Simulation summary

Compound, Symmetry, Case, Functional, Remark, Luminescence band width at 0 K for capture of an electron by the defect with charge +4 [eV]
monoclinic HfO2, P2_1/c, "carbon interstitial defect, net spin 0 μB at charge +4 and 1 μB at charge +3, in a metastable form at charge +4", HSE, one charge is never the lowest (negative U); such values missed their lab check, 0.51